DFT results

Task: estimate the HSE06-D3//r2SCAN+rVV10 result for EtOH adsorbed on Si0.5Ge0.5(100), with OH on each dimer's Si and H on its Ge, on alternate sides of the row (coverage 0.82 per nm², intact) (remark: not checked against measurements; one random arrangement of the alloy).
Answer: adsorption energy (negative if bound) -0.73 eV

Q: What does vdW-DF2 give for HNEtMe adsorbed on bare W(110) (adsorbed without dissociation, 0.88/nm²) (remark: the same calculation in r2SCAN+rVV10 missed its lab check)?
A: The adsorption energy (negative if bound) is -1.00 eV.

Task: estimate the rev-vdW-DF2 result for H2 adsorbed on O-precovered Ru(0001) with 7.9 O atoms per nm² (simulation cell of 1.02 nm² in the surface plane) (remark: this method missed its lab check on clean surfaces).
Answer: adsorption energy E_ads (negative = bound) -0.33 eV

Task: estimate the RPBE//rev-vdW-DF2 result for the CH2CH2CH2CH2CHCH ring adsorbed on Ir(111) (remark: the same calculation in rev-vdW-DF2 missed its lab check).
Answer: adsorption energy E_ads (negative = bound) 0.11 eV and E_f (vs. CH4(g), H2(g)) 6.13 eV